{"formula": "product complex of the gas-phase ligand exchange ScBr₃ + Al(N(CH₃)₂)3 → Sc(N(CH₃)₂)Br₂ + Al(N(CH₃)₂)2Br", "case": "S = 0", "xc": "ωB97X-D3(BJ)", "length of the Sc–Br bond that is cleaved in the reaction [Å]": 4.69, "Mayer bond order for the scandium–bromine bond that undergoes cleavage in the reaction": 0.00, "length of the Al–N bond that is cleaved in the reaction [Å]": 1.95, "Mayer bond order for the aluminum–nitrogen bond that undergoes cleavage in the reaction": 0.61, "r_Sc–N (bond formed during the reaction) [Å]": 2.13, "Mayer bond order for the scandium–nitrogen bond established in the course of the reaction": 0.61}
{"formula": "pre-reaction complex of the gas-phase ligand exchange Sc(CH₃)₂Br + Al(CH₃)₃ → Sc(CH₃)₃ + Al(CH₃)₂Br", "case": "S = 0", "xc": "ωB97X-D3(BJ)", "length of the Sc–Br bond that is cleaved in the reaction [Å]": 2.46, "Mayer bond order for the scandium–bromine bond that undergoes cleavage in the reaction": 1.03, "length of the Al–C bond that is cleaved in the reaction [Å]": 2.11, "Mayer bond order for the aluminum–carbon bond that undergoes cleavage in the reaction": 0.58, "r_Sc–C (bond formed during the reaction) [Å]": 2.24, "Mayer bond order for the scandium–carbon bond established in the course of the reaction": 0.62}